H in fcc Rh: grain-boundary diffusion, Σ9 (114)[1-10] symmetric tilt; r2SCAN (remark: this method missed its lab check); segregation energy relative to the most stable site in bulk Rh (negative = favourable): -0.21 eV
chlorine diffusion along the coincidence-site-lattice interface between rhodium (111) and nitrogen-terminated TiN(111), 16:13 coincidence cell, rotation angle 13.9°, TiN strained by -0.4% and -0.4%; PBEsol (remark: the same calculation in r2SCAN missed its lab check; an idealized interface); segregation energy relative to the most stable site in bulk Rh (negative = favourable): -1.34 eV